Computed values

Sn2SiGe3 (Cmc21)
functional: DFT-r2SCAN
energy of mixing ΔE$_{mix}$ (reference states: SiGe and SnGe, both in space group P63mc): 9.427 meV/atom